First-principles data

With GGA-PBEsol, we obtain for orthorhombic Ba-In compound BaIn₂ [Imma, orthorhombic] (+1.5% (001) biaxial strain, out-of-plane dimension fixed) a lowest ω_opt(Γ) (< 0 if imaginary) of 56.21 cm-1.
Calculations on trigonal tin lead germanide SnPbGe₂ [P3m1, trigonal] with rev-vdW-DF2 yield a lowest ω_opt(Γ) (< 0 if imaginary) of 20.66 cm-1.
Calculations on monoclinic ZrSn₂S₂Se₄ [C2/m, monoclinic] with PET-OMAD-S+D3(BJ) (machine-learned potential) yield a lowest ω_opt(Γ) (< 0 if imaginary) of 48.82 cm-1.
Calculations on cubic Ir-Rh-Zn-Al compound IrRhZnAl [F4̄3m, cubic] (-0.8% (110) biaxial strain) with GGA-PBEsol yield a lowest ω_opt(Γ) (< 0 if imaginary) of 176.0 cm-1.